When orthorhombic Ru2IrCuAl2 (F222) is calculated with r2SCAN+SOC, the formation energy from the elements is -0.1 eV per atom.